[HSE] Ba3InSe4Cl [I4/mcm], neutral In vacancy, 36-atom cell, from the pure elements (remark: doubtful: it includes the strain energy of another functional's geometry): defect formation enthalpy ΔHf = 3.8 eV
[rVV10] Ta3Sn [P4/mmm], neutral Sn-on-Ta antisite (site 2 of 2), 32-atom cell, Ta-rich (remark: doubtful: it includes the strain energy of another functional's geometry): defect formation enthalpy ΔHf = 0.7 eV
[HSE] trigonal LaNi3GaB [P-31m], Vac_La^{0} center (next to 6 B, 2 La and 12 Ni), relative to the pure elements, supercell of 36 atoms (remark: doubtful: it includes the strain energy of another functional's geometry): defect formation enthalpy ΔHf = 0.6 eV
[HSE] tetragonal Hf2Pd9Bi [P4/mmm], Vac_Pd^{0} center (site 4 of 4), relative to the pure elements, supercell of 24 atoms (remark: doubtful: it includes the strain energy of another functional's geometry): defect formation enthalpy ΔHf = 1.8 eV
[r2SCAN+rVV10] tetragonal Rb2TeBr4I2 [I4/m], Vac_Te^{0} center, relative to the pure elements, supercell of 36 atoms: defect formation enthalpy ΔHf = 2.6 eV
[GGA-PBEsol] triclinic Ba2AuN2 [P-1], Vac_N^{0} center, relative to the pure elements, supercell of 30 atoms: defect formation enthalpy ΔHf = 1.0 eV
[r²SCAN] ScNiAlO4 [Imma], neutral O vacancy (4-fold site), 28-atom cell, from the pure elements (remark: not the ground state): defect formation enthalpy ΔHf = 6.4 eV
[GGA-PBEsol] hexagonal YPd3Al2 [P63/mmc], Vac_Al^{0} center, relative to the pure elements, supercell of 36 atoms (remark: doubtful): defect formation enthalpy ΔHf = 2.5 eV
[OFR2] tetragonal PtRh2S4 [I41/amd], Pt_Rh^{0} center, relative to the pure elements, supercell of 28 atoms (remark: doubtful: it includes the strain energy of another functional's geometry): defect formation enthalpy ΔHf = 0.4 eV
[SevenNet-l3i5 (machine-learned potential)] Ba2AgAuSb2 [P-6m2], neutral Au vacancy, 24-atom cell, from the pure elements: defect formation enthalpy ΔHf = 0.8 eV
[GGA-PBEsol] monoclinic KNa2PO3S [Cm], Vac_S^{0} center, relative to the pure elements, supercell of 32 atoms: defect formation enthalpy ΔHf = 3.0 eV
[mBEEF] monoclinic AgBiW2O8 [C2/m], Vac_W^{0} center (4-fold site), relative to the pure elements, supercell of 24 atoms (remark: doubtful: it includes the strain energy of another functional's geometry): defect formation enthalpy ΔHf = 14.0 eV